| Formula | Symmetry | Functional | Remark | Formation energy [eV/atom] |
|---|---|---|---|---|
| Al2SnO5 | Pnnm | hybrid DFT (HSE06) | - | -2.45 |
| IrNiCu2 | C2/m | PET-OMat-S (machine-learned potential) | - | 0.06 |
| Mg$_3$S$_2$Te | #186 | AM05 | - | -1.13 |
| C$_{18}$H$_{12}$IN$_3$O$_3$ | #2 | r2SCAN+D3(BJ)-ATM | - | -0.12 |
| InB$_2$N$_3$ | #176 | r2SCAN+rVV10 | - | -0.67 |
| TaTi$_2$S$_2$Se$_4$ | #8 | HSE06+D3(BJ) | - | -1.26 |
| LaAu$_4$In$_3$ | #123 | WC | doubtful: it includes the strain energy of another functional's geometry | -0.26 |
| NbCr3C2N2 | C2/m | DFT-PBEsol | - | -0.44 |